Computed values

CaGe3Y4 (P-31m) by r2SCAN meta-GGA → Fermi velocity 1.53 10⁵ m/s
NaAlSeS (Pna21) by r2SCAN meta-GGA → electronic permittivity by r2SCAN 4.04
OsTa2W (Fm-3m) by phonons alone in PBEsol, at 300 K → mean free path of electrons at 300 K 30.2 nm
AgCsO (Cmcm) by r2SCAN+rVV10 → bulk modulus 23 GPa